Computed values

r²SCAN run on Al1 Nb6 Pt1 (space group Pm-3, no. 200), (110) face finished: work function = 4.01 eV